Simulation summary

Task: estimate the TASK on r2SCAN geometries result for cubic ZnS (F-43m) doped with Cl on 6.25% of the S sites (1.6×10²¹ cm⁻³) (periodic neutral impurities, r2SCAN lattice of the undoped host, spin-orbit coupling neglected) (remark: not checked against measurements).
Answer: ratio of free-electron concentration to dopant concentration 1

Task: estimate the G0W0@ωB97X-D3(BJ)//ωB97X-D3(BJ) result for gaseous TePhCl (name: chloro(phenyl)tellurium).
Answer: ionisation energy of occupied level 1, counted from the highest, degenerate levels grouped 8.2 eV

Task: estimate the r2SCAN molecular dynamics result for a recoiling B atom in BN (hexagonal BN structure, bonded to 3 N, 192-atom cell at 0 K, at r2SCAN+rVV10's lattice, kicked along [1 -0.49 -0.51 -0.02], 31° from pointing at a bonded neighbour, on a line that passes 0.1 Å from the B atom 2.5 Å ahead).
Answer: peak kinetic energy of the most energetic secondary recoil for a primary recoil of 42.8 eV 7.7 eV, peak kinetic energy of the most energetic secondary recoil for a primary recoil of 51.4 eV 11.5 eV, peak kinetic energy of the most energetic secondary recoil for a primary recoil of 61.6 eV 17.7 eV, peak kinetic energy of the most energetic secondary recoil for a primary recoil of 67.5 eV 21.0 eV and peak kinetic energy of the most energetic secondary recoil for a primary recoil of 74 eV 25.0 eV

Q: What does r2SCAN give for an oxygen vacancy close to the interface between amorphous SiO₂ and (2̄01) β-Ga₂O₃ (0.9 Å into the β-Ga2O3 from interface 2, total charge +1, reaction: H in the O vacancy → the vacancy + H on a nearby anion) (remark: one path at one site in one model; not checked against measurements)?
A: The forward activation energy is 1.51 eV.